First-principles data

compound	symmetry	theory	result	experimental value
Ta7S2	I4/mmm, no. 139	r2SCAN+rVV10	ρ_calc 14.20 g/cc; energy above the lowest-energy combination of other phases 30 meV per atom; cohesive energy per atom 7.65 eV per atom; density of states at the Fermi level 0.56 per eV per atom	-
stannite Ag2ZnSnS4	-	DFT-r2SCAN	ρ_calc 4.78 g/cc; energy above the lowest-energy combination of other phases 20 meV per atom; cohesive energy per atom 3.27 eV per atom	Ag2ZnSnS4 (pirquitasite, I-4): density 4.822 g/cm³ (calculated from X-ray cell, X-ray diffraction)
Pt5Cd3	Pmmm, no. 47	DFT-r2SCAN	ρ_calc 16.47 g/cc; energy above the lowest-energy combination of other phases 12 meV per atom; cohesive energy per atom 4.26 eV per atom; density of states at the Fermi level 0.45 per eV per atom	-
NbV2C2	R-3m, no. 166	DFT-r2SCAN	ρ_calc 6.53 g/cc; energy above the lowest-energy combination of other phases 64 meV per atom; cohesive energy per atom 6.77 eV per atom; density of states at the Fermi level 0.49 per eV per atom	-
SrB2O3F2	P321, no. 150	DFT-r2SCAN	ρ_calc 4.19 g/cc; cohesive energy per atom 6.22 eV per atom	-
Ca14Ac7P6NI28	P1	DFT-r2SCAN	ρ_calc 4.44 g/cc; energy above the lowest-energy combination of other phases 59 meV per atom; cohesive energy per atom 3.81 eV per atom	-
ScNi2	Fd-3m, no. 227	DFT-r2SCAN	ρ_calc 6.71 g/cc; energy above the lowest-energy combination of other phases -65 meV per atom; cohesive energy per atom 4.93 eV per atom; density of states at the Fermi level 0.63 per eV per atom	-
AgCuO2	C2/m	r2SCAN+U+rVV10	ρ_calc 7.32 g/cc; energy above the lowest-energy combination of other phases 47 meV per atom; density of states at the Fermi level 0.13 per eV per atom	-